Simulation summary

Within rVV10, C10H24As2O4 (C2/m, no. 12) is found to have a mean As-site bond distance (CN = 3) of 1.564 angstrom.